HSE06 gives a substitutional Ca impurity at the Ba site (site 2 of 3) in Ba<sub>5</sub>Hf<sub>4</sub>S<sub>13</sub> (space group I4/mmm) (1 in 10) a substitutional energy of 1.54 eV. HSE06 predicts that a substitutional P impurity at the As site in a sheet of GeAsSe (1 in 12) (remark: doubtful: it includes the strain energy of another functional's geometry) has a substitutional energy of 0.15 eV. HSE06 predicts that a substitutional Ge impurity at the Ta site in M'-gadolinium tantalate (1 in 4) (remark: doubtful: it includes the strain energy of another functional's geometry) has a substitutional energy of 7.52 eV. PBEsol gives a substitutional In impurity at the Al site in CuGa<sub>4</sub>Al (space group I4/mcm) (1 in 4) a substitutional energy of 0.40 eV. PBEsol predicts that N substituting for S in ZrS (space group P4/nmm) (1 in 16) has a substitutional energy of 0.30 eV. PET-OMat-S+D3(BJ) (machine-learned potential) predicts that Pb substituting for In (site 2 of 3) in InTe (space group C2/m) (1 in 18) has a substitutional energy of 0.76 eV. r²SCAN+SOC predicts that a substitutional Al impurity at the Ga site in ordered In<sub>0.625</sub>Ga<sub>0.375</sub>As (space group R3) (1 in 6) (remark: doubtful: it includes the strain energy of another functional's geometry) has a substitutional energy of -0.34 eV. r²SCAN+rVV10 predicts that a substitutional Ge impurity at the Te site (3-fold site) in SnSb<sub>2</sub>Te<sub>4</sub> (space group R-3m) (1 in 16) has a substitutional energy of 1.10 eV. SevenNet-l3i5 (machine-learned potential) gives Ru substituting for In in zinc-blende InAs (space group F-43m) (1 in 16) a substitutional energy of 1.34 eV. TM predicts that C substituting for P (next to 4 Nb, 4 P and 1 Ta) in TaNbSi2P2 (space group P4mm) (1 in 16) (remark: doubtful: it includes the strain energy of another functional's geometry) has a substitutional energy of 3.19 eV. r2SCAN gives P substituting for Bi in LaYBi2 (space group R-3m) (1 in 14) a substitutional energy of -0.78 eV. HSE06+D3(BJ) gives a substitutional Cl impurity at the Se site (3-fold site) in Sb<sub>6</sub>Se<sub>4</sub>Te<sub>5</sub> (space group C2/m) (1 in 12) (remark: doubtful: it includes the strain energy of another functional's geometry) a substitutional energy of -0.23 eV.